Task: estimate the PET-MAD-S 1.6 (machine-learned potential) result for In<sub>3</sub>Al<sub>3</sub>As<sub>2</sub>Sb<sub>4</sub> [P3m1] (remark: without LO-TO splitting).
Answer: maximum zone-center phonon frequency (no LO-TO splitting) 348 cm⁻¹

Task: estimate the PBEsol result for TiGe [Immm].
Answer: V/N 17.3 A^3/atom

Q: What does PBEsol give for barium triselenide [Aea2]?
A: The enthalpy of formation is -1.01 eV per atom.

Q: What does HISS give for C11b Cr<sub>2</sub>Al ((110) biaxial strain, ε<sub>∥</sub> = +1.6%, ε<sub>⊥</sub> = 0)?
A: The calculated energy gap is 0.00 eV.